According to DFT-r2SCAN, cubic AuNb$_6$Ru [Pm$\bar{3}$, no. 200] has a σ$_{abs}$/V for a small spherical nanoparticle in water at λ = 400–700 nm of 9.8 μm²/μm³ and a σ$_{abs}$/V for a small spherical nanoparticle in water at λ = 700–1350 nm of 2.6 μm²/μm³. According to r2SCAN+rVV10, hexagonal NiSbSr [P6$_3$/mmc, no. 194] has a σ$_{abs}$/V for a small spherical nanoparticle in water at λ = 400–700 nm of 27 μm²/μm³ and a σ$_{abs}$/V for a small spherical nanoparticle in water at λ = 700–1350 nm of 8.8 μm²/μm³.